1. HgO₄W [#13]: r²SCAN m*_DOS,e 2.63 m0, electron effective mass in the lightest direction 0.48 m0, largest principal value of the conduction-band effective mass tensor 3.87 m0, energy separation to the next conduction band at the CBM 1.19 eV, hole density-of-states effective mass 2.47 m0, hole effective mass in the lightest direction 0.52 m0
2. ordered In₀.₂₅Ga₀.₇₅Se [#6]: r2SCAN+rVV10 m*_DOS,e 0.14 m0, electron effective mass in the lightest direction 0.14 m0, largest principal value of the conduction-band effective mass tensor 0.15 m0, energy separation to the next conduction band at the CBM 0.30 eV, hole density-of-states effective mass 0.69 m0, hole effective mass in the lightest direction 0.14 m0